Computed values

ordered Y2Si1.5Ge0.5O7 (P21) by DFT-LDA (remark: doubtful: it includes the strain energy of another functional's geometry) -> alloy formation enthalpy from the P43212 parent compounds Y2Ge2O7 and Y2Si2O7 3.015 meV per atom